First-principles data

## zinc-blende indium monophosphide, zirconium dopant on an indium site, defect charge of +1
DFT-PBEsol results
distance from Zr to P (the 4 nearest P): 2.53 Å
stretching force constant between Zr and P (the 4 nearest P): 7.5 eV/Å²